DFT results

With LDA, we obtain for In substituting for Si in 3C-SiC (F-43m) (1 in 27) (remark: doubtful: the moment doesn't fit the electron count, so bands are partly filled on this k-mesh) a total magnetization of the cell of 0.769 μ_B and a maximum site-projected spin moment of 0.059 μ_B.

Calculations on neutral V_Ir in hexagonal LaIr3Ge2 (P6/mmm) (36-atom cell) with r2SCAN yield an average nearest-neighbor outward relaxation at the defect site of -0.003 Å and a largest atomic shift in the host crystal of 0.141 Å.

With r2SCAN, we obtain for a (11-20)-oriented surface of trigonal SbPbAsO6 (P312) (7.8 Å film) an E_surf of 0.99 J/m^2.

Calculations on a (110)-oriented surface of gallium monophosphide (GaP) (3.9 Å film) with PBE0@PBE yield a calculated lowest direct bandgap of 3.525 eV. Measurements on bulk GaP (zincblende, F-43m) find a smallest direct gap of 2.78 eV (300 K, at zone centre).

Calculations on a (10-10)-oriented surface of trigonal AuCuSn2 (P-3m1) (14.7 Å film) with PBEsol yield a mean NN distance of 2.640 Å, a distance between the top and bottom atomic planes of the slab of 13.08 Å and a min. internuclear distance of 2.594 Å.

Calculations on C40 CrSi2 (P6222) with PBE yield a calculated band gap Eg of 0.35 eV. Measurements on it find a band gap of 0.35 eV (C40, thermal gap, resistivity and Hall effect).

With PBE, we obtain for a (110)-oriented surface of lithium fluoride (LiF) (12.9 Å film) an E_surf of 0.75 J/m^2. As measured, LiF (Fm-3m) has a surface energy of 0.34 J/m² (experimental).

Calculations on a (110)-oriented surface of chalcopyrite copper indium selenide (I-42d) (8.2 Å film) with LDA yield an E_vac − E_CBM of 4.55 eV. Measurements on CuInSe2 (I-42d) find an electron affinity of 4.58 eV.

With HSE06, we obtain for a (100)-oriented surface of rutile titanium(IV) oxide (P42/mnm) (11.5 Å film) a calculated lowest direct bandgap of 3.657 eV. In the lab, bulk TiO2 (rutile, P42/mnm) shows a smallest direct gap of 3.2 eV.

Calculations on a (11-20)-oriented surface of rhombohedral ordered Hg0.4Zn0.6S (R3m) (5.9 Å film) with HSEsol yield an E_vac − E_CBM of 3.86 eV.

Calculations on a (11-20)-oriented surface of trigonal In2AlNSb2 (P3m1) (8.3 Å film) with PBEsol yield an E_vac − E_CBM of 4.53 eV.

Calculations on an atomically thin sheet of monoclinic ordered W0.5Mo0.5O3 (Pm) (2 layers) with rev-vdW-DF2 yield a mean NN distance of 1.787 Å, a vertical distance between the top and bottom atoms of 13.57 Å and an average spacing between adjacent layers of 7.213 Å.

With PET-OMat-S+D3(BJ) (machine-learned potential), we obtain for a sheet of In5GaSe5S (Cm) (2 layers) a cleaving energy of 0.31 J/m^2.

Calculations on Bi_Se (site 4 of 4) in trigonal CdMn3Se4 (P3m1) (under +2.4% of biaxial strain in the (0001) plane, 25% Bi) with LDA yield a total magnetization of the cell of 14 μ_B and a maximum site-projected spin moment of 4.219 μ_B.

Calculations on monoclinic yttrium orthoniobate (YNbO4) (P2/c) with PBEsol yield a mh* (harmonic average over directions) of 1.716 mₑ, a VRH shear modulus G of 70.19 GPa, a modulus of elasticity (Hill average) of 183.9 GPa, an isotropic Poisson ratio (VRH) of 0.310 and a longitudinal sound velocity vl (polycrystalline) of 6.707 km s⁻¹.

Calculations on the (001) surface of SrSi2 (P4332) (6.6 Å film) with r2SCAN yield a workfunction of 3.41 eV.

With PBE, we obtain for an atomically thin sheet of Hf2ZrSe6 a valence band maximum below the vacuum level of 5.57 eV.

With PBE+D3(BJ), we obtain for hcp metallic silver (under -0.75% of biaxial strain in the (0001) plane) an electronic density of states near the Fermi level (within about 0.4 eV) of 0.280 states/eV per atom.

With PBEsol, we obtain for monoclinic AlGa3NAs3 (Cm) (remark: doubtful: it includes the strain energy of another functional's geometry) an energy relative to the composition-weighted average of Ga4NAs3 and Al4NAs3 in their I-42m forms of -1.485 meV/atom.

Calculations on orthorhombic Ni6Sn2BiSb (Pmm2) with PBE yield a formation energy from the elements of 0.08 eV atom⁻¹.

With r2SCAN0, we obtain for Pb_Ga (site 3 of 3) in trigonal Ga3Al3P2As4 (P3m1) (1 in 9) (remark: doubtful: the moment doesn't fit the electron count, so bands are partly filled on this k-mesh) a calculated width of the largest electronic gap close to EF of 0.879 eV, a calculated energy separation between the highest filled and lowest empty states of 0.000 eV, a total magnetization of the cell of 0.500 μ_B and a maximum site-projected spin moment of 0.054 μ_B.

Calculations on Sb_Se in trigonal MoReS3Se (P3m1) (1 in 4) with r2SCAN+D3(BJ)-ATM+SOC (remark: doubtful: the cells may differ in a second way, such as a distortion that only some of them made, so their differences needn't come from the stated change) yield an electronic density of states near the Fermi level (within about 0.4 eV) of 0.251 states/eV per atom.

Calculations on a (11-20)-oriented surface of rhombohedral TlVC2 (R3m) (3.5 Å film) with LDA yield an E_surf of 1.60 J/m^2.

With PBEsol, we obtain for a (10-10)-oriented surface of hexagonal zirconium(III) nitride (ZrN) (P63/mmc) (5.5 Å film) an E_surf of 1.66 J/m^2.